{"compound": "low-density a-InGaZnO4 (ρ = 5.53 g/cm³)", "system": "In atom (bonded to 5 O; to 6 O without the defect; 3.66 Å from the defect) at an O vacancy holding two H (charge 0; as two H on metals; the missing O was bonded to 2 In and 2 Zn; nearest metals In at 2.0 Å, Zn at 2.2 Å, In at 2.3 Å, Zn at 2.5 Å and Zn at 3.5 Å)", "method": "LAK on r²SCAN geometries", "remark": "such values missed their lab check, which had only other elements; a learned potential made the glass", "¹¹⁵In C_Q [MHz]": -283}